Si(001)-(2×1) surface covered with adsorbed hydrogen, band of the antisymmetric B-H stretch of BH2 bonded to two Ge (one mode per cell) at the reacting site after the step BH3(g) + H* → BH2* + H2(g) (at a surface Ge atom next to Ge), supercell cross-section 2.4 nm² by PBEsol (remark: the product may have lower forms) -> vibrational frequency in the harmonic approximation 2537 cm^-1
amorphous InGaZnO_x (In/Ga/Zn molar ratio 10/1/1), O atom (neighbours In at 2.08 Å (which has 5 O), In at 2.14 Å (6 O), In at 2.25 Å (6 O)), non-defective cell, melt-quench realization 4, spectrum broadened by 1 eV, photon energies calibrated using the experimental ZnO peak by r²SCAN with a full core hole (remark: not checked against measurements; a learned potential made the glass) -> O K-edge absorption cross section at the 1st of 2 peaks 0.93 Mb, X-ray absorption cross-section σ at the 2nd of 2 O K-edge peaks 0.79 Mb
amorphous InGaZnO_x (In/Ga/Zn molar ratio 1/4/1), O atom (bonded to 3 Ga; 2.92 Å from the defect) at interstitial H (charge +1; as a hydroxyl; nearest metals Ga at 2.5 Å, Ga at 2.5 Å, Ga at 2.7 Å, Ga at 2.7 Å and Ga at 2.8 Å) by HSE06 on r²SCAN geometries (remark: such values missed their lab check; a learned potential made the glass) -> C_Q(¹⁷O) 6.01 MHz
Rh(111) with an adatom, reaction Rh* + HCOOH(g) → Rh(HCOO)(g) + 0.5 H2(g) at the added Rh atom (originally bonded to 3 Rh), 1.55 nm² cell by rev-vdW-DF2//r²SCAN+rVV10 (remark: not checked against measurements; its electronic state is in doubt; r2SCAN+rVV10's magnetism here may be an artefact) -> ΔE_overall per atom removed 3.31 eV
α-alumina, Nb_Al by DD-RSH-CAM -> minimum Nb–O interatomic distance in charge state +2 1.88 Å, displacement of Nb from the lattice site in charge state +2 0.05 Å, minimum Nb–O interatomic distance in charge state +1 1.90 Å, displacement of Nb from the lattice site in charge state +1 0.08 Å, minimum Nb–O interatomic distance in charge state 0 2.03 Å, displacement of Nb from the lattice site in charge state 0 0.08 Å
amorphous In-Ga oxide (In:Ga = 2:1), O atom (bonded to 2 In and 1 Ga; 2.69 Å from the defect) at interstitial H (charge -1; as H on metal; nearest metals Ga at 1.5 Å, Ga at 2.6 Å, Ga at 2.9 Å, In at 2.9 Å and In at 3.3 Å) by r2SCAN (remark: such values missed their lab check; a learned potential made the glass; usually not the lowest form at this charge; includes a lasting rearrangement of the glass) -> C_Q(¹⁷O) 5.78 MHz, electric-field-gradient (EFG) asymmetry η 0.43
gas-phase reaction Al(N(CH3)2)2Cp → Al(N(CH3)2)Cp + N(CH3)2 by a collision-limit estimate on CCSD(T)//PBE0-D3(BJ) with Lindemann falloff (remark: not checked against measurements) -> log10 of the upper limit to the rate constant in s⁻¹ at 300 °C in 100 Pa of N₂ -12.4
bare Cu(111) slab, reaction Hf(NMe2)4 → C8H23HfN4* + H* (by C-H scission; Hf(NMe2)4 = tetrakis(dimethylamido)hafnium) at a full inhibitor layer of pyridine (bound by pyridine → C5H4N* + ½ H2; 4.7 per nm²), 1.48 nm² slab cell, gas phase at 10 Pa by transition-state theory on rev-vdW-DF2//r²SCAN+rVV10 (remark: not checked against measurements; a product has no bond to the surface, and might desorb; assumes that the H is carried off; the inhibitors move aside, over an unknown barrier; with estimated vibrations) -> log10 of net reaction events per site per second at 150 °C, disregarding competing reactions -32.4, log10 of net reaction events per site per second at 250 °C, disregarding competing reactions -27.2, log10 of net reaction events per site per second at 350 °C, disregarding competing reactions -23.7
cleavage of SiH₃CH₃* into CH₃* and SiH₃* on PtSi(011) terminated by Si (axis convention b < a < c) by RPBE//rev-vdW-DF2 (remark: not checked against measurements) -> reaction energy for separately adsorbed reactants and products -1.36 eV
cyclo[CCCHCHCH] adsorbed on Ni/Si-terminated NiSi(111) precovered with 13.0 Si per nm², cell cross-section 1.16 nm^2 by r²SCAN+rVV10//rev-vdW-DF2 (remark: the same calculation in rev-vdW-DF2 missed its lab check on clean surfaces; an adsorbed state may be short-lived) -> shift in adsorption energy vs. the clean surface (positive if weaker) 0.31 eV
gaseous RhCl(CO)2, name: dicarbonylchlororhodium by ωB97M-V//ωB97X-D3(BJ) -> rms radius of the added electron's orbital at the anion equilibrium geometry 1.8 Å
h-boron nitride (P6₃/mmc), Hᵢ–V_N pair, at the measured lattice, charge +1, spin 1/2, about Cs symmetry, nucleus: N with 3 B at 1.42 to 1.45 Å, 3.04 Å from the atom with the most spin, mean of 2 alike by HSE06 (remark: this charge is never the stable one) -> isotropic part of the nitrogen-14 hyperfine tensor 2.56 MHz, axial part b of the ¹⁴N hyperfine interaction (A∥ = a_iso + 2b) 0.97 MHz, ¹⁴N quadrupole coupling constant e²qQ/h -0.39 MHz, EFG asymmetry (V_xx − V_yy)/V_zz 0.82, spin-up minus spin-down electron count in the atom's Voronoi cell 0.015 electrons, integrated s spin density inside the atomic PAW sphere 0.001 electrons